Simulation summary

formula & symmetry & case & theory & remark & formation enthalpy [eV] \\
\hline
ordered In0.75Ga0.25Sb & C2 & neutral Sb self-interstitial (Sb_i), 24-atom cell, μi = μi(pure element) & r2SCAN & doubtful: a label or description may not fit the structure that was computed & 1.0 \\